Simulation summary

At the PET-MAD-S 1.6+D3(BJ) (machine-learned potential) level, CdAs2O6 (P-31m) (ε_biax = +1.5% in the (0001) plane) shows a strain energy per atom of 6.509 meV per atom and an average of the two in-plane principal stresses (tension taken as positive) of 6.231 GPa. At the PET-OMAD-S (machine-learned potential) level, B3AlP2Sb2 (Amm2) (+5.4% shear strain between [100] and [010]) shows a strain energy per atom of 6.130 meV per atom and a σ_shear of 2.200 GPa. According to DFT-PBE, NaCu7O4 (C2/m) (+4.5% [010]/[001] shear strain) has a strain energy per atom of 0.494 meV per atom and a σ_shear of 0.292 GPa. According to rVV10, GeSb2SeTe3 (R3m) (biaxially strained by -1.5% in the (0001) plane, cell otherwise fixed) has a strain energy per atom of 4.433 meV per atom and an average of the two in-plane principal stresses (tension taken as positive) of -1.560 GPa. According to PET-MAD-S 1.6+D3(BJ) (machine-learned potential), WMo3S7Se (P3m1) (-3% [1-100] uniaxial strain) has a strain energy per atom of 10.75 meV per atom and a uniaxial stress (tension positive) of -6.609 GPa. At the GFN1-xTB (tight binding) level, MoWS4 (P-6m2) (biaxially strained by +2% in the (0001) plane, cell otherwise fixed) (remark: doubtful: it relaxed to a cell whose proportions differ from the given one's by over 8%) shows a strain energy per atom of 9.061 meV per atom and an average of the two in-plane principal stresses (tension taken as positive) of 4.034 GPa. At the DFT-PBE level, Hf3SiO8 (Immm) (+1.6% [010] uniaxial strain) shows a strain energy per atom of 3.466 meV per atom and a uniaxial stress (tension positive) of 6.285 GPa. At the PET-OMat-S (machine-learned potential) level, Fe3Co5 (Pmm2) (+1.6% biaxial strain in the (010) plane) shows a strain energy per atom of 3.243 meV per atom and an average of the two in-plane principal stresses (tension taken as positive) of -2.783 GPa. At the CHGNet 0.3.0 (machine-learned potential) level, hexagonal Li3P (P63/mmc) (+3% biaxial strain in the (0001) plane, other dimensions held) shows a strain energy per atom of 8.320 meV per atom and an average of the two in-plane principal stresses (tension taken as positive) of 3.000 GPa. At the MACE-MPA-0 (machine-learned potential) level, GaAl3N4 (P3m1) (biaxially strained by +3% in the (0001) plane, cell otherwise fixed) shows a strain energy per atom of 26.86 meV per atom and an average of the two in-plane principal stresses (tension taken as positive) of 12.54 GPa. According to DFT-PBE, InGaN2 (P3m1) (+4.5% [11-20]/[1-100] shear strain) has a strain energy per atom of 6.088 meV per atom and a σ_shear of 3.111 GPa. At the MACE-MPA-0 (machine-learned potential) level, Li6O2ClBr (P4/mmm) (+1.2% [001] uniaxial strain) shows a strain energy per atom of 0.417 meV per atom and a uniaxial stress (tension positive) of 0.882 GPa. At the PET-OMat-S (machine-learned potential) level, Ba2LaSbO6 (R-3) (+1% biaxial strain in the (0001) plane) shows a strain energy per atom of 1.963 meV per atom and an average of the two in-plane principal stresses (tension taken as positive) of 1.902 GPa. According to PET-MAD-S 1.6 (machine-learned potential), wurtzite MgTe (ε_biax = -2.4% in the (0001) plane) has a strain energy per atom of 7.415 meV per atom and an average of the two in-plane principal stresses (tension taken as positive) of -1.505 GPa. At the MACE-MPA-0 (machine-learned potential) level, CdMn2Te3 (P3m1) (+2% uniaxial strain along [0001], other dimensions held) shows a strain energy per atom of 1.765 meV per atom and a uniaxial stress (tension positive) of 1.117 GPa. According to DFT-PBE, Pb2SnTiO6 (P4mm) (-1.5% biaxial strain in the (001) plane) has a strain energy per atom of 0.817 meV per atom. According to DFT-PBEsol, CeHf3Si4 (Pm) (-1% [100] uniaxial strain) has a strain energy per atom of 1.268 meV per atom and a uniaxial stress (tension positive) of -2.217 GPa. At the Buckingham (force field) level, rutile TiO2 (biaxially strained by +1% in the (001) plane, cell otherwise fixed) shows a strain energy per atom of 3.370 meV per atom and an average of the two in-plane principal stresses (tension taken as positive) of 5.195 GPa. According to PET-OMAD-S (machine-learned potential), hexagonal Na3Sb (P63/mmc) (+1.6% biaxial strain in the (0001) plane, other dimensions held) has a strain energy per atom of 2.439 meV per atom and an average of the two in-plane principal stresses (tension taken as positive) of 0.815 GPa. According to PET-OMat-S+D3(BJ) (machine-learned potential), NaMgF3 (Pnma) (ε_biax = +0.75% in the (001) plane) has a strain energy per atom of 0.601 meV per atom and an average of the two in-plane principal stresses (tension taken as positive) of 1.101 GPa. At the MACE-MPA-0 (machine-learned potential) level, PtNi3Si4 (P2_1) (+4.5% [001] uniaxial strain, lateral dimensions fixed) shows a strain energy per atom of 13.67 meV per atom and a uniaxial stress (tension positive) of 7.138 GPa. At the rev-vdW-DF2 level, trigonal GeSb4Te7 (ε_biax = -1% in the (0001) plane) shows a strain energy per atom of 1.322 meV per atom and an average of the two in-plane principal stresses (tension taken as positive) of -0.736 GPa. According to PET-OMat-S+D3(BJ) (machine-learned potential), CdZnO2 (P3m1) (biaxially strained by +1.5% in the (0001) plane, cell otherwise fixed) has a strain energy per atom of 4.287 meV per atom and an average of the two in-plane principal stresses (tension taken as positive) of 3.107 GPa. According to EAM (force field), WMo3 (P4/mmm) (biaxially strained by +1.5% in the (001) plane, cell otherwise fixed) has a strain energy per atom of 14.56 meV per atom and an average of the two in-plane principal stresses (tension taken as positive) of 9.552 GPa. According to DFT-PBE, In4Ga2PAs5 (C2) (+0.75% biaxial strain in the (001) plane) has a strain energy per atom of 0.748 meV per atom and an average of the two in-plane principal stresses (tension taken as positive) of 0.583 GPa. At the PET-OMAD-S (machine-learned potential) level, V2TaTiC4 (P2/c) (biaxially strained by +1.5% in the (100) plane, cell otherwise fixed) shows a strain energy per atom of 8.421 meV per atom and an average of the two in-plane principal stresses (tension taken as positive) of 9.225 GPa. At the rigid-ion Morse (force field) level, CuAlO2 (I-42d) (biaxially strained by +2.4% in the (001) plane, cell otherwise fixed) shows a strain energy per atom of 12.45 meV per atom and an average of the two in-plane principal stresses (tension taken as positive) of 8.346 GPa. According to rigid-ion Morse (force field), gamma-Ca2SiO4 (ε_biax = -1.5% in the (001) plane) has a strain energy per atom of 2.710 meV per atom and an average of the two in-plane principal stresses (tension taken as positive) of -2.130 GPa. At the PET-OMAD-S (machine-learned potential) level, Cd3HgTe4 (Cm) (-0.5% biaxial strain in the (010) plane) shows a strain energy per atom of 0.295 meV per atom and an average of the two in-plane principal stresses (tension taken as positive) of -0.277 GPa. According to SevenNet-0 (machine-learned potential), SrPbZr2O6 (I-42m) (+1% [100] uniaxial strain) has a strain energy per atom of 0.763 meV per atom and a uniaxial stress (tension positive) of 1.690 GPa. At the DFT-PBEsol level, Co3C (Pnma) (-3.6% [100] uniaxial strain) (remark: doubtful) shows a strain energy per atom of 12.52 meV per atom. At the PET-MAD-S 1.6 (machine-learned potential) level, a 2D slab of Ge2SSe (in-plane strain: -1%, biaxial) (remark: doubtful: it relaxed to a cell whose proportions differ from the given one's by over 8%) shows a strain energy per atom of 1.250 meV per atom and an avg. in-plane σ2D (tension > 0) of -0.481 N/m.